Computed values

compound, symmetry, case, functional, remark, result
orthorhombic Cd2ZnTe3, Imm2, -0.75% strain applied along the [001] axis, r2SCAN, -, strain energy per atom 0.171 meV atom⁻¹; axial stress under uniaxial loading (tensile positive) -0.219 GPa
tetragonal ordered Si0.25Ge0.75, P-4m2, +3.6% (001) biaxial strain, LDA, -, strain energy per atom 23.94 meV atom⁻¹; half-trace of the in-plane stress tensor (compression negative) 4.718 GPa
cubic SrZrPt4, F-43m, "(110)-plane biaxial strain: +1.5%, cell clamped out of plane", PET-MAD-S 1.6 (machine-learned potential), -, strain energy per atom 4.501 meV atom⁻¹; half-trace of the in-plane stress tensor (compression negative) 2.680 GPa
ZrGe3O8, C222, "-3% biaxial strain in the (100) plane, other dimensions held", rigid-ion Morse (force field), -, strain energy per atom 33.18 meV atom⁻¹; half-trace of the in-plane stress tensor (compression negative) -16.84 GPa
rhombohedral WSSe, R3m, "(0001)-plane biaxial strain: +1.5%, cell clamped out of plane", SevenNet-l3i5+D3(BJ) (machine-learned potential), -, strain energy per atom 6.254 meV atom⁻¹; half-trace of the in-plane stress tensor (compression negative) 3.575 GPa
trigonal In3GaSe2S2, P3m1, +1.5% (0001) biaxial strain, LDA, -, strain energy per atom 3.038 meV atom⁻¹; half-trace of the in-plane stress tensor (compression negative) 1.256 GPa
SnPtSe4, -, "2D slab, under an in-plane biaxial strain of +2.25%", PBEsol, -, strain energy per atom 10.29 meV atom⁻¹; mean in-plane stress (σxx + σyy)/2 (negative in compression) 1.803 N/m
Ag3Cu3Sn2, Pmm2, +2% biaxial strain in the (001) plane, PBEsol, doubtful, strain energy per atom 3.895 meV atom⁻¹
tetragonal Ba2ZrTiO6, P4/mmm, +1% strain applied along the [110] axis, rigid-ion Morse (force field), -, strain energy per atom 0.850 meV atom⁻¹; axial stress under uniaxial loading (tensile positive) 1.947 GPa
orthorhombic ordered W0.75Mo0.25Se2, Pmm2, -1.5% (010) biaxial strain, GFN1-xTB (tight binding), -, strain energy per atom 5.087 meV atom⁻¹; half-trace of the in-plane stress tensor (compression negative) -2.964 GPa
Ti2CSn MAX phase, -, +0.75% [11-20]/[1-100] shear strain, MACE-MPA-0 (machine-learned potential), -, strain energy per atom 0.224 meV atom⁻¹; shearing stress (τ) 0.638 GPa
rhombohedral Sb2FeGaO6, R3, -2% (0001) biaxial strain, PET-OMat-S (machine-learned potential), -, strain energy per atom 8.157 meV atom⁻¹; half-trace of the in-plane stress tensor (compression negative) -5.123 GPa
B33 ZrNi, Cmcm, "(001)-plane biaxial strain: -2.4%, cell clamped out of plane", EAM (force field), doubtful: it relaxed to a cell whose proportions differ from the given one's by over 8%, strain energy per atom 17.52 meV atom⁻¹; half-trace of the in-plane stress tensor (compression negative) -7.840 GPa
zinc-blende InP, -, +2.4% [110]/[001] shear strain, PET-MAD-S 1.6 (machine-learned potential), -, strain energy per atom 1.944 meV atom⁻¹; shearing stress (τ) 1.002 GPa
Cd2AsCl, P3m1, -2% uniaxial strain along [0001], PW91, -, strain energy per atom 0.863 meV atom⁻¹; axial stress under uniaxial loading (tensile positive) -0.478 GPa
orthorhombic Pb2ZrTiO6, Pmm2, +4.5% [001]/[100] shear strain, PBE, -, strain energy per atom 1.469 meV atom⁻¹; shearing stress (τ) 1.160 GPa
hexagonal TiO2, P6222, +1% (10-10) biaxial strain, Buckingham (force field), -, strain energy per atom 0.780 meV atom⁻¹; half-trace of the in-plane stress tensor (compression negative) 0.596 GPa
ScNbO4, Pmn21, -1% uniaxial strain along [001], PET-OMat-S (machine-learned potential), -, strain energy per atom 0.800 meV atom⁻¹; axial stress under uniaxial loading (tensile positive) -2.054 GPa
trigonal Si2CGe, P3m1, -0.75% strain applied along the [0001] axis, CHGNet 0.3.0 (machine-learned potential), doubtful: it relaxed to a cell whose proportions differ from the given one's by over 8%, strain energy per atom 0.343 meV atom⁻¹; axial stress under uniaxial loading (tensile positive) -0.998 GPa
tetragonal In2GaAs3, I-4m2, "(001)-plane biaxial strain: -2.4%, cell clamped out of plane", PET-OMat-S (machine-learned potential), -, strain energy per atom 12.07 meV atom⁻¹; half-trace of the in-plane stress tensor (compression negative) -3.064 GPa
monoclinic MnBr2, C2/m, +4.5% [010]/[001] shear strain, HSEsol, doubtful: it includes the strain energy of another functional's geometry, strain energy per atom 0.678 meV atom⁻¹
monoclinic ordered Al1.5Ga0.5O3, Cm, +4.5% (010) biaxial strain, r2SCAN, -, strain energy per atom 50.22 meV atom⁻¹; half-trace of the in-plane stress tensor (compression negative) 17.25 GPa
monoclinic ordered In0.25Ga0.75P, Cm, +1.2% (100) biaxial strain, GFN1-xTB (tight binding), -, strain energy per atom 2.975 meV atom⁻¹; half-trace of the in-plane stress tensor (compression negative) 1.685 GPa
rhombohedral PbSi4C5, R3m, "+1% uniaxial deformation along [0001], cell otherwise fixed", PET-OMat-S (machine-learned potential), -, strain energy per atom 1.562 meV atom⁻¹; axial stress under uniaxial loading (tensile positive) 4.134 GPa
monoclinic Hf2Ti2Si3Ge, Pm, +1.8% [001]/[010] shear strain, PET-MAD-S 1.6 (machine-learned potential), -, strain energy per atom 1.971 meV atom⁻¹; shearing stress (τ) 2.229 GPa
orthorhombic Nb2W3, Fmmm, -3% (001) biaxial strain, PET-MAD-S 1.6 (machine-learned potential), -, strain energy per atom 33.37 meV atom⁻¹; half-trace of the in-plane stress tensor (compression negative) -11.39 GPa
AgCu2Sn, Pmn21, -0.5% biaxial strain in the (001) plane, PBEsol, doubtful, strain energy per atom 0.458 meV atom⁻¹
trigonal MnFe2, P-3m1, +0.75% (10-10) biaxial strain, MEAM (force field), -, strain energy per atom 1.266 meV atom⁻¹; half-trace of the in-plane stress tensor (compression negative) 2.254 GPa
tetragonal Ba2FeTaO6, P4/mmm, "+2.4% uniaxial deformation along [100], cell otherwise fixed", MACE-MPA-0 (machine-learned potential), not the ground state, strain energy per atom 6.230 meV atom⁻¹; axial stress under uniaxial loading (tensile positive) 5.731 GPa
antiperovskite Cr3GaN, -, "(001)-plane biaxial strain: +2%, cell clamped out of plane", PET-OMat-S (machine-learned potential), -, strain energy per atom 11.46 meV atom⁻¹; half-trace of the in-plane stress tensor (compression negative) 7.515 GPa
monoclinic Au2Ni3Sn2, Cm, "-2.4% uniaxial deformation along [010], cell otherwise fixed", PET-OMat-S (machine-learned potential), -, strain energy per atom 4.992 meV atom⁻¹; axial stress under uniaxial loading (tensile positive) -4.053 GPa
rhombohedral HgZnSSe, R3m, +1% strain applied along the [0001] axis, CHGNet 0.3.0 (machine-learned potential), -, strain energy per atom 0.358 meV atom⁻¹; axial stress under uniaxial loading (tensile positive) 0.384 GPa